DFT results

Q: What does rev-vdW-DF2 give for atomic O adsorbed on Sc/Si-terminated ScSi(010) (axes c < a < b) (remark: the program warned about an electronic state)?
A: The shortest O–Sc bond length between adsorbate and surface is 1.94 Å.